Simulation summary

Ru (0001), bare, reaction HfCl4 → HfCl4* (between the inhibitors) at a full inhibitor layer of (dimethylamino)dimethyl(octyl)silane (bound by SiMe2(nOct)(NMe2) → SiC12H28N* + ½ H2; 1.9 per nm²), 1.57 nm² supercell by r²SCAN+rVV10 (remark: not checked against measurements; the inhibitors move aside, over an unknown barrier) → reaction energy (from the separated reactants to the adsorbed products) -2.44 eV
hydroxylated (1̄11) surface of monoclinic HfO₂ with terminal and bridging OH coverages of 2.3 and 2.3 nm⁻², respectively, reaction O-H* + MoO2Cl2 → O-MoO2Cl* + HCl at a full inhibitor layer of (dimethylamino)trimethylsilane (bound by SiMe3(NMe2) + H* → SiC3H9* + C2H7N; 3.1 per nm²), 1.31 nm² supercell by optB88-vdW//r²SCAN+rVV10 (remark: not checked against measurements) → reaction energy (from the separated reactants to the separated products) 1.43 eV
Pt (111), bare, reaction C5H7O2* + H2O → Hacac + OH* at a full inhibitor layer of acetylacetone (enol) (bound by Hacac → C5H7O2* + ½ H2; 2.4 per nm²), 1.67 nm² surface unit cell, gas-phase pressure of 10 Pa by transition-state theory on rev-vdW-DF2//r²SCAN+rVV10 (remark: r2SCAN+rVV10 missed its lab check on layers' densities and losses; a higher saddle may lie on the way) → Arrhenius activation energy of the reaction from the adsorbed state (250 °C) 1.32 eV, log10 of the rate constant of the reaction from the adsorbed state in s⁻¹ (250 °C) -0.5, log10 of the reaction probability per collision (250 °C) -13.7
clean WC(0001) (W-terminated), tetrakis(dimethylamido)hafnium adsorbed on a full inhibitor layer of aniline (bound by aniline → C6H6N* + ½ H2; 3.4 per nm²), less one molecule per cell,, 0.88 nm² surface unit cell, gas-phase pressure of 10 Pa by transition-state theory on optB88-vdW//r²SCAN+rVV10 (remark: not checked against measurements; crowded by its periodic images; the layer has a lower form; with estimated vibrations) → log10 of the equilibrium fractional coverage by the intact molecule, ignoring reactions (250 °C) -2.9
Cu (111), bare, HfCl4 adsorbed on a full inhibitor layer of butyltrihydroxysilane (bound by Si(nBu)(OH)3 → SiC4H11O3* + ½ H2; 5.4 per nm²), 1.48 nm² supercell by r²SCAN+rVV10 (remark: not checked against measurements; the reference layer relaxed to a lower form) → molecular adsorption energy (negative if bound) -0.32 eV
a-SiO₂ (4.1 OH/nm²), bis(N,N'-diisopropylacetamidinato)cobalt adsorbed on a full inhibitor layer of (dimethylamino)trimethylsilane (bound by SiMe3(NMe2) + H* → SiC3H9* + C2H7N; 2.8 per nm²), 1.45 nm² supercell by transition-state theory on optB88-vdW//r²SCAN+rVV10 (remark: not checked against measurements; one patch of a glass that a learned potential made; the slab has a lower form; with estimated vibrations) → log10 of the rate constant of molecular desorption in s⁻¹ (150 °C) 7.3, log10 of the rate constant of molecular desorption in s⁻¹ (250 °C) 9.7, log10 of the rate constant of molecular desorption in s⁻¹ (350 °C) 11.4
amorphous InGaZnO4 with 6.9 OH per nm², reaction MoOCl4 → MoOCl3* + Cl*, 1.16 nm² cell by r²SCAN+rVV10 (remark: this method missed its lab check on barriers; a higher saddle may lie on the way; one patch of a glass that a learned potential made; other bonds change too; the slab has a lower form) → transition-state energy (relative to the separated reactants) -2.12 eV
clean TiN(100) surface, reaction [C5H7O2]* + Ru(cymene)(chd) → [C5H7O2]Ru(cymene)* + chd (Ru(cymene)(chd) = (1,3-cyclohexadiene)(p-cymene)ruthenium) at a full inhibitor layer of acetylacetone (enol) (bound by Hacac → C5H7O2* + ½ H2; 3.4 per nm²), less one molecule per cell,, 1.78 nm² surface unit cell, gas-phase pressure of 10 Pa by transition-state theory on r²SCAN+rVV10 (remark: not checked against measurements; a higher saddle may lie on the way; a spectator ligand has slipped on or left its metal; from a constrained structure, not a true saddle; its electronic state is in doubt; with estimated vibrations) → log10 of the net rate per site in s⁻¹, ignoring competing reactions (150 °C) -29.0, log10 of the net rate per site in s⁻¹, ignoring competing reactions (250 °C) -23.9, log10 of the net rate per site in s⁻¹, ignoring competing reactions (350 °C) -20.5
W (110), bare, reaction Hf(NEtMe)4 → Hf(NEtMe)3* + NEtMe* (Hf(NEtMe)4 = tetrakis(ethylmethylamido)hafnium) at a full inhibitor layer of butanethiol (bound by BuSH → C4H9S* + ½ H2; 6.1 per nm²), less one molecule per cell,, 1.48 nm² surface unit cell, gas-phase pressure of 10 Pa by transition-state theory on r²SCAN+rVV10 (remark: not checked against measurements; from a constrained structure, not a true saddle; the reference layer relaxed to a lower form; with estimated vibrations) → log10 of the prefactor of the reaction from the adsorbed state in s⁻¹ (250 °C) 9.6, log10 of the rate constant of the reaction from the adsorbed state in s⁻¹ (250 °C) -58.8
clean C54-TiSi₂(001), reaction MoCl5 → MoCl4* + Cl* at a full inhibitor layer of bis(dimethylamino)dimethylsilane (bound by SiMe2(NMe2)2 → SiC4H12N* + C2H6N*; 1.3 per nm²), 1.57 nm² supercell by r²SCAN+rVV10 (remark: not checked against measurements; from a constrained structure, not a true saddle; the inhibitors move aside, over an unknown barrier; the slab has a lower form) → transition-state energy (relative to the separated reactants) -5.76 eV, activation barrier (from the adsorbed state) 0.21 eV, shift of the transition-state energy by the inhibitor (inhibited less uninhibited surface, each at its best site) 1.49 eV
bare amorphous Al₂O₃ surface, reaction Ru(tmm)(CO)3 → RuC7H6O3* (in which its C bonds to the surface's O; Ru(tmm)(CO)3 = tricarbonyl(trimethylenemethane)ruthenium), 1.11 nm² surface unit cell, gas-phase pressure of 10 Pa by transition-state theory on ωB97M-V//r²SCAN+rVV10 (remark: r2SCAN+rVV10 missed its lab check on sticking probabilities; one patch of a glass that a learned potential made; the adsorbed molecule has a nearly broken bond; with estimated vibrations) → log10 of the rate constant of the reaction from the adsorbed state in s⁻¹ (250 °C) 6.0
amorphous WO3 with 4.1 OH per nm² (a model of tungsten's native oxide), carrying the product of O-H* + Ru(tmm)(CO)3 → O-Ru(CO)3(tmm·H)*, reaction Ru(CO)3(tmm·H)* + H2 → RuH(CO)3* + tmm·H2, 1.46 nm² supercell by ωB97M-V//r²SCAN+rVV10 (remark: not checked against measurements; one patch of a glass that a learned potential made) → reaction energy (from the separated reactants to the adsorbed products) -0.77 eV, reaction energy (from the separated reactants to the separated products) -0.20 eV, desorption energy of the gaseous product 0.57 eV
disordered RuO2 layer on Ru(0001), with 3.8 OH per nm² (a model of ruthenium's native oxide), carrying the product of O-H* + MoF6 → O-MoF5* + HF, reaction MoF5* + H2 → MoHF4* + HF, 1.57 nm² cell by r²SCAN+rVV10 (remark: not checked against measurements; one patch of a glass that a learned potential made; the precursor's own reaction is doubtful) → activation barrier (from the adsorbed state) 1.46 eV, transition-state energy (relative to the separated reactants) 1.30 eV
hydroxylated w-ZnO(0001) with 5.6 bridging OH nm⁻², reaction O-H* + HfCl4 → O-HfCl3* + HCl at a full inhibitor layer of butanethiol (bound by BuSH + OH* → C4H9S* + H2O; 5.5 per nm²), less one molecule per cell,, 1.44 nm² surface unit cell, gas-phase pressure of 10 Pa by transition-state theory on HSE06-D3(BJ)//r²SCAN+rVV10 (remark: not checked against measurements; from a constrained structure, not a true saddle; other bonds change too; the polar slab has an unscreened field; the top may be a constrained point on the way into the layer; with estimated vibrations) → log10 of the net rate per site in s⁻¹, ignoring competing reactions (150 °C) 2.1, log10 of the net rate per site in s⁻¹, ignoring competing reactions (250 °C) 1.5, log10 of the net rate per site in s⁻¹, ignoring competing reactions (350 °C) 1.2
wurtzite-structure (B4) CoO(0001) with 5.7 bridging OH per nm², standing in for the native oxide of cobalt, reaction O-H* + Mo(cht)(CO)3 → O-Mo(CO)3(cht·H)* (Mo(cht)(CO)3 = tricarbonyl(cycloheptatriene)molybdenum), 1.40 nm² surface unit cell, gas-phase pressure of 10 Pa by transition-state theory on r²SCAN+rVV10 (remark: this method missed its lab check on sticking probabilities; includes a rearrangement of the surface; the adsorbed molecule has a nearly broken bond; the product can fall back, so it assumes a further step that takes 1 s; with estimated vibrations) → log10 of the net rate per site in s⁻¹, ignoring competing reactions (150 °C) -10.2, log10 of the net rate per site in s⁻¹, ignoring competing reactions (250 °C) -9.9, log10 of the net rate per site in s⁻¹, ignoring competing reactions (350 °C) -10.7, log10 of the net rate per site in s⁻¹, ignoring competing reactions (450 °C) -11.2
hydroxyl-covered hexagonal La₂O₃(0001) (OH coverage 10.0 nm⁻²), MoOCl4 adsorbed, 1.20 nm² supercell by optB88-vdW//r²SCAN+rVV10 (remark: not checked against measurements; includes a surface proton's move; the adsorbed molecule has a nearly broken bond; the slab has a lower form; the surface has many forms, and lower ones may exist) → molecular adsorption energy (negative if bound) -3.18 eV
Si(100)-(2×1):NH₂,H (one pair per dimer, NH₂ confined to one side of the dimer row), reaction Si-H* + Ru(tmm)(CO)3 → Si-Ru(CO)3(tmm·H)* (Ru(tmm)(CO)3 = tricarbonyl(trimethylenemethane)ruthenium) at a full inhibitor layer of butanethiol (bound by BuSH + NH2* → C4H9S* + NH3; 3.4 per nm²), 1.18 nm² supercell by HSE06-D3(BJ)//r²SCAN+rVV10 (remark: not checked against measurements; an unconfirmed saddle) → transition-state energy (relative to the separated reactants) 1.47 eV, activation barrier (from the adsorbed state) 1.95 eV, shift of the transition-state energy by the inhibitor (inhibited less uninhibited surface, each at its best site) 0.29 eV
amorphous MoO3 with 4.1 OH per nm² (a model of molybdenum's native oxide), reaction [C4H10O3P]* + Ru(tmm)(CO)3 → [C4H10O3P]Ru(tmm)(CO)2* + CO (Ru(tmm)(CO)3 = tricarbonyl(trimethylenemethane)ruthenium) at a full inhibitor layer of butylphosphonic acid (bound by BuPO3H2 + OH* → PC4H10O3* + H2O; 3.4 per nm²), 1.46 nm² cell by r²SCAN+rVV10 (remark: not checked against measurements; one patch of a glass that a learned potential made) → reaction energy (from the separated reactants to the adsorbed products) 1.13 eV, reaction energy (from the separated reactants to the separated products) 1.27 eV
distorted bare cubic TaN(100) surface, reaction Si(nPr)(OMe)3 → C6H15O3Si* + H* (by C-H scission, on the surface's metal atoms; Si(nPr)(OMe)3 = trimethoxy(propyl)silane), 1.54 nm² supercell by rev-vdW-DF2//r²SCAN+rVV10 (remark: r2SCAN+rVV10 missed its lab check on barriers; a structure isn't fully relaxed; its electronic state is in doubt; the ideal slab's distortion is peculiar to this cell) → activation barrier (from the adsorbed state) 1.24 eV, transition-state energy (relative to the separated reactants) -1.57 eV
hydroxylated monoclinic ZrO2(-111), with 4.5 bridging OH per nm², carrying the product of O-H* + Mo(MeCp)(CO)2(NO) → O-Mo(CO)2(NO)* + MeCpH, H2 adsorbed, 1.33 nm² cell by rev-vdW-DF2//r²SCAN+rVV10 (remark: not checked against measurements; the reference surface relaxed to a lower form) → molecular adsorption energy (negative if bound) -0.06 eV
Cu2O(100) with 5.6 bridging OH per nm² (a model of copper's native oxide), carrying the product of Mo(cht)(CO)3 → Mo(cht)(CO)2* + CO, reaction Mo(cht)(CO)2* + H2 → Mo(cht)(CO)(H2)* + CO, 1.43 nm² cell by rev-vdW-DF2//r²SCAN+rVV10 (remark: not checked against measurements) → reaction energy (from the separated reactants to the adsorbed products) 1.10 eV, reaction energy (from the separated reactants to the separated products) 1.49 eV, desorption energy of the gaseous product 0.39 eV
bare Rh(111), reaction [C4H9S]* + MoCl5 → Cl* + [C4H9S]MoCl4 at a full inhibitor layer of butanethiol (bound by BuSH → C4H9S* + ½ H2; 7.0 per nm²), less one molecule per cell,, 0.99 nm² cell by r²SCAN+rVV10 (remark: not checked against measurements; a higher saddle may lie on the way; a lower path may exist; from a constrained structure, not a true saddle; r2SCAN+rVV10's magnetism here may be an artefact; the adsorbed precursor is ionized, so this holds only at about one per cell; the reference layer relaxed to a lower form; the true top may be higher) → activation barrier (from the adsorbed state) 3.44 eV
amorphous Ta2O5 with 4.7 OH per nm², carrying the product of Ru(chd)(CO)3 → Ru(chd)(CO)2* + CO, reaction Ru(chd)(CO)2* + H2 → RuH(CO)2(chd·H)* (and then RuC8H10O2 leaves to the gas), 1.27 nm² cell by HSE06-D3(BJ)//r²SCAN+rVV10 (remark: not checked against measurements; a higher saddle may lie on the way; a lower path may exist; one patch of a glass that a learned potential made; the precursor's own reaction is doubtful; the saddle may be that of another motion; the slab has a lower form) → activation barrier (from the adsorbed state) 0.83 eV, transition-state energy (relative to the separated reactants) 0.71 eV
bare CoSi2(111), ending in a Si-Co-Si trilayer, reaction HfCl4 → HfCl3* + Cl* at a full inhibitor layer of (dimethylamino)trimethylsilane (bound by SiMe3(NMe2) → SiC5H14N* + H*; 2.7 per nm²), 1.10 nm² cell, gas at 10 Pa by transition-state theory on optB88-vdW//r²SCAN+rVV10 (remark: not checked against measurements; a surface atom is drawn up, over an unknown barrier; from a constrained structure, not a true saddle; the top may be a constrained point on the way into the layer; with estimated vibrations) → Arrhenius activation energy of the reaction from the adsorbed state (250 °C) 1.74 eV, log10 of the rate constant of the reaction from the adsorbed state in s⁻¹ (250 °C) -4.7, log10 of the reverse rate constant in s⁻¹ (250 °C) 3.5, log10 of the forward rate per site in s⁻¹, ignoring the reverse reaction (250 °C) -13.4